DFT results

DFT-r2SCAN predicts that La2Pt3AgGe4 (P-4m2) has an atomic volume of 19.8 Å³/atom.

r²SCAN+U+rVV10 gives Cu2HgBr6 (C2/c) an atomic volume of 27.8 Å³/atom.

r²SCAN+rVV10 gives FrLi3Te2 (C2/m) an atomic volume of 30.4 Å³/atom.

DFT-r2SCAN predicts that Zr2Rh4Zn3 (C2/m) has an atomic volume of 15.3 Å³/atom.

DFT-r2SCAN gives TaNb3Mo (P-1) an atomic volume of 17.5 Å³/atom.

DFT-r2SCAN gives ScMgPd4Ga2 (R-3m) an atomic volume of 15.4 Å³/atom.

r²SCAN+U gives K2Fe2NpO6 (Cm) an atomic volume of 15.0 Å³/atom.

r²SCAN+rVV10 gives TaTeCl9 (P-1) an atomic volume of 27.1 Å³/atom.